DFT results

RbAu4In6 in No. 187
functional: LDA
D(E) averaged from about 0.4 eV below to about 0.4 eV above E_F: 0.338 states/eV per atom